Calculated properties

r2SCAN+rVV10 gives amorphous Sb20Te80 (remark: a learned potential made the glass; this method failed its lab check; its conductivities tend to be low) a vibrational thermal conductivity at 100 K in the Allen–Feldman model of 0.153 W/mK, a vibrational thermal conductivity at 150 K in the Allen–Feldman model of 0.158 W/mK, a vibrational thermal conductivity at 200 K in the Allen–Feldman model of 0.161 W/mK, a vibrational thermal conductivity at 250 K in the Allen–Feldman model of 0.162 W/mK, a vibrational thermal conductivity at 400 K in the Allen–Feldman model of 0.163 W/mK and a vibrational thermal conductivity at 500 K in the Allen–Feldman model of 0.163 W/mK.